Calculated properties

TaMo5 (Cmmm); r²SCAN (remark: without LO-TO splitting); ω_max(Γ): 276 cm^-1